DFT results

Within DFT-HSE06, Ir₄Ni (No. 71) is found to have a θD^el of 432.9 K.

Pt₂CuAl (No. 123) was studied in DFT-PBEsol, where its θD^el equals 353.0 K.

Within PET-OMat-S (machine-learned potential), BaCaSr2Au8 (C2/m) is found to have a θD^el of 124.8 K.

Ca₂ThS₄ (No. 65) was studied in DFT-PBEsol, where its θD^el equals 284.9 K.